Computed values

Crystal	Space group	Case	Theory	Remark	Result
Cu(Me-amd) adsorbed on Cu(111)	-	Me-amd: N,N'-dimethylacetamidinate	RPBE//rev-vdW-DF2	the same calculation in rev-vdW-DF2 missed its lab check on binding energies	harmonic Gibbs free energy of adsorption at 10 Pa and 200 °C 0.08 eV; harmonic Gibbs free energy of adsorption at 10 Pa and 300 °C 0.39 eV
monoclinic (P21/c) Hf0.75Zr0.25O2 with Si on 3.12% of the cation sites	-	stress-free, one quasi-random Hf23Zr8SiO64 cell	r²SCAN	not checked against measurements	ΔE relative to the polar Pca2_1 phase -56.1 meV per formula unit
gaseous Ge(CF3)	-	name: (trifluoromethyl)germanium	G0W0@ωB97X-D3(BJ)//ωB97X-D3(BJ)	not checked against measurements	electron binding energy of occupied level 13, numbered downward from the highest with degenerate levels taken together 23.1 eV; electron binding energy of occupied level 14, numbered downward from the highest with degenerate levels taken together 37.8 eV; electron binding energy of occupied level 15, numbered downward from the highest with degenerate levels taken together 40.2 eV
the reactant complex of the gas-phase ligand exchange MoHCl3 + BH3 → MoH2Cl2 + BH2Cl	-	triplet	ωB97X-D3(BJ)	-	Mayer bond order (MBO) of the additional H–B bond linking the reactants 0.73; Σq_Hirshfeld (atoms of reactant 1) 0.09 e; net spin population on the first reactant fragment 1.94
α-cristobalite SiO2(101) with 4.9 single silanols per nm²	-	band of the Hf-O stretch of OH bonded to Hf and In (one mode per cell) at the reacting site after the step Hf-O-H* + InMe3 → Hf-O-InMe2* + CH4 (earlier: HfCl4 binds at O-H and loses Cl as HCl, then H2O replaces the grafted group's Cl with OH, releasing HCl (three times)), 1.6 nm² cell	r²SCAN+rVV10	the product may have lower forms	mean length of the bonds involved in the stretch 2.025 Å; bond-projected interatomic force constant in Cartesian coordinates 14.6 eV/Å²
LiNbO3-type lithium metatantalate	-	gold at an interstitial site, with the pure elements as reservoirs	rev-vdW-DF2 with HSE06 band edges	a lower state may be missing; the guest may have taken a host atom's site; not checked against measurements	formation energy with the Fermi level at midgap 3.71 eV; preferred defect charge q with the electron chemical potential at mid-gap 1 e
BN	F-43m	interstitial S, in the lowest form on its migration path	r²SCAN	not checked against measurements	V_rel (q = 0) 20.1 Å^3
amorphous indium-gallium oxide (1:2 In:Ga)	-	Ga atom (with a share of the trapped electrons; neighbours O at 1.85, 1.92 and 2.00 Å; nearest metal Ga at 2.46 Å; 3.93 Å from the defect) at interstitial H (charge -1; as a hydroxyl; nearest metals In at 2.5 Å, In at 2.5 Å, Ga at 2.5 Å, Ga at 2.6 Å and In at 2.6 Å)	r²SCAN	not checked against measurements; a learned potential made the glass; metals trap two of the electrons, and in HSE06 such forms are almost never as stable as charge +1; without the cell's charged background, about 0.2 eV higher per unit of positive charge; with the core hole its sign may differ	Ga 1s binding energy shift in the initial-state approximation, relative to the Ga mean in the pristine film -0.10 eV; initial-state Ga 1s core-level shift (CLS) from the same atom's binding energy in the pristine structure -0.24 eV
fluorinated monoclinic HfO2(001), with 7.6 bridging F per nm²	-	F atom (bonded to Mo; F-Mo 1.80 Å; one of 2 alike) of intact adsorbed MoF6, coverage 0.95 per nm²	r²SCAN ΔSCF on r²SCAN+rVV10 geometries	its lab check passed, but had no case like this; one of several forms of this termination; the surface is metastable, as it has a lower form; partly dissociated, with a bond stretched by over 18%; at best metastable, as a reacted form is lower; less sure, as electrons probably drifted into a level that the hole pulls down	F 1s binding energy (referenced to the vacuum level of the adsorbate-free surface, calibrated to one measured line) 691.92 eV
the reaction MoO2(acac)2* → MoO(acac)2* + O* on Mo(321)	-	acac: acetylacetonate	r²SCAN+rVV10//rev-vdW-DF2	the same calculation in rev-vdW-DF2 missed its lab check; the barrier may be far too high, as the path may not begin at the reactant's lowest pose	forward activation barrier from the adsorbed reactant 0.76 eV; transition-state energy relative to the gas-phase reactant -7.25 eV
metathesis reaction GaF3 + SiCl(CH3)3 → GaClF2 + SiF(CH3)3 in the gas phase	-	-	transition-state theory with Eckart tunneling on ωB97M-V//ωB97X-D3(BJ)	not checked against measurements; overstated, as the saddle lies below the reactants	log10 rate constant (cm3 molecule-1 s-1, 100 °C, high-P limit) -10.2; log10 rate constant (cm3 molecule-1 s-1, 200 °C, high-P limit) -11.1; log10 rate constant (cm3 molecule-1 s-1, 300 °C, high-P limit) -11.7; log10 rate constant (cm3 molecule-1 s-1, 400 °C, high-P limit) -12.1
cubic yttrium sesquioxide	-	manganese substitutional on yttrium, on the Y site with 6 O neighbours at a mean 2.28 Å, net spin 3 μB at charge +1 and 4 μB at charge 0	HISS	the host also self-traps holes; such barriers missed their lab check, and real ones can be far lower	height of the crossing point above the initial-state minimum in the configuration coordinate diagram, hole capture at q = 0 0.07 eV; Marcus barrier for hole capture in charge state 0 0.03 eV
the gas-phase protolysis Rh(EtCp)(CO)2 + HCOOH → Rh(HCOO)(CO)2 + EtCpH	-	EtCpH: 1-ethylcyclopentadiene	r²SCAN-D4//ωB97X-D3(BJ)	the same calculation in ωB97M-V missed its lab check on activation energies; the saddle lies below the separated products; part of the path wasn't followed, so the barrier may be higher	ΔH‡ (298 K, singlet path, vs. separated reactants) 63.3 kJ mol⁻¹
hydroxylated anatase TiO2(001), with 4.7 terminal OH per nm²	-	O atom (in C9H21O6Ti; bonded to C and Ti; accepting an H bond from O; one of 3 alike) of the adsorbed product of the step O-Ti(OiPr)3* + O3 → O-Ti(OiPr)2(OCMe2-OOOH)* (earlier: Ti(OiPr)4 binds at O-H and loses OiPr as iPrOH), coverage 0.78 per nm²	r²SCAN ΔSCF on r²SCAN+rVV10 geometries	not checked against measurements; the real surface's full reconstruction is left out; the product may have lower forms	O 1s CLS relative to the O bonded to C and Ti in gas-phase titanium(IV) isopropoxide, Ti(OiPr)4 -0.08 eV; initial-state part of the O 1s shift (relative to O bonded to C and Ti in gaseous Ti(OiPr)4) 1.00 eV
*SiClN(CH3)2 decomposition to *N(CH3)2 + *SiCl over the Ni/Si-terminated (010) facet of NiSi (lattice constants b < a < c)	-	-	rev-vdW-DF2	this method missed its lab check	forward activation barrier from the adsorbed reactant 0.31 eV
trigonal divanadium nitride	P-31m	F bound to the N vacancy, the lowest of the inequivalent N sites, F next to 6 V	r²SCAN+rVV10 on rescaled r²SCAN geometries	not checked against measurements	ZPE-uncorrected E_bind(F_i–vacancy) with attraction taken as positive 1.01 eV; vacancy trap binding energy for the fluorine interstitial (attraction positive, r2SCAN ZPVE included) 1.01 eV
pristine AlN (10-10) facet	-	O atom (in C6O5W; bonded to C; 5.1 Å above the adsorbate-free surface's top heavy atom) of reacted W(CO)6 (split into C6O5W (on Al and N) and O (on Al)), coverage 1.08 per nm²	r²SCAN on r²SCAN+rVV10 geometries	other products may be lower	initial-state Bader charge of O (no core hole) -1.11 e
SnF4(001)	-	reaction SnH3* + F* + H2(g) → SnH4* + HF(g) at a top Sn atom (originally bonded to 6 F), 1.65 nm² cell	r²SCAN+rVV10	not checked against measurements; a state may be metastable	reaction energy of the ligand uptake step 1.28 eV
interstitial S in the subsurface of Si/Ti-terminated TiSi(210)	-	axes b < c < a, 1.0 S atoms/nm², most stable site up to 2.15 Å deep	rev-vdW-DF2	this method missed its lab check on pure metals; metastable, as a structure with a displaced host atom lies over 1 eV lower	energy of absorption of sulfur with respect to gaseous H2S minus H2 (negative when exothermic) 1.52 eV; ΔE vs. S(ads) 3.58 eV
gaseous Nb(OH)3F2	-	-	ωB97X-D3(BJ)	-	molecular dipole moment 2.06 D
cubic diindium trioxide	-	platinum substitutional on indium, S6-symmetric In site, charge +2, 1 unpaired electron, no free-carrier scattering	r²SCAN + T-matrix and Boltzmann transport	this method missed its lab check on dopants that give free carriers; the defect's scattering is probably a little low; leaves out scattering by the defect's spin or reorientation; sensitive to a small gap between the defect's levels	defect concentration for a 10% reduction in lattice thermal conductivity at 300 K 1.2e+20 per cm³
Al3O3N glass	-	reaction Al-N + NH3 → Al-NH2 + H-N of one molecule with one Al-N bond, at one 1.91 Å bond picked as typical, with the attacked Al bonded to 1 O and 3 N, and the leaving N to 4 Al at angles of 87°, 113° and 114° to the bond	transition-state theory on r²SCAN+rVV10	not checked against measurements; a learned potential made the glass; other bonds change too; may be several orders of magnitude too high; the search is unsure in glasses with a metal; includes the molecule's move from another atom, where it may react more easily; the attacked bond doesn't fully break; no tunnelling or back reaction	log10 rate coefficient (s⁻¹, molecule already at the bond, 25 °C) -10.4
the gas-phase ligand exchange Nb(CH3)3F2 + Al(CH3)3 → Nb(CH3)4F + Al(CH3)2F	-	-	r²SCAN-D4//ωB97X-D3(BJ)	not checked against measurements	singlet TS enthalpy at 298 K with respect to the isolated reactants (step 2 of 2) 21.6 kJ mol⁻¹
Ga2O3 glass	-	one Kr atom, at one cell's lowest site, centred 2.58 Å from the nearest atom of the undisturbed glass, closest contact Kr to O 2.89 Å	PBE0-D3(BJ) on r²SCAN+rVV10 geometries	not checked against measurements; a learned potential made the glass	incorporation energy E_inc (free-gas reference, negative means bound) 0.52 eV